Calculated properties

Crystal  Case  Method  Remark  Result
uncovered (110) face of tungsten  N atom (in NH2; bonded to 2 H, and to 2 W of the surface; one of 2 alike) of the adsorbed product of the step N2H4 → NH2* + NH2* (N2H4 dissociates at its N-N bond), adsorption density 0.88 nm⁻²  r2SCAN+rVV10  the product may have lower forms  smallest bond length d(N–H) 1.01 Å; length of the longest nitrogen–hydrogen bond 1.02 Å; N(adsorbate)-W(surface) bond distance 2.17 Å; height relative to the topmost heavy atom of the surface before adsorption 1.8 Å
(101) facet of SiO2 in the α-cristobalite phase capped with 4.9 NH2 per nm²  surface N atom (bonded to 3 H and Si; donating an H bond to Br, donating an H bond to N; 0.1 Å below the adsorbate-free surface's top heavy atom) beside reacted HBr (split into Br (with no bond to the surface) and H (on N)), adsorption density 0.61 nm⁻²  r2SCAN+rVV10  one of several forms of this termination; the surface is metastable, as it has a lower form; other products may be lower  smallest bond length d(N–H) 1.02 Å; length of the longest nitrogen–hydrogen bond 1.10 Å; nitrogen–silicon bond length 1.80 Å; d(H···N) of the donated H-bond 2.17 Å; d(H···Br) of the donated H-bond 2.01 Å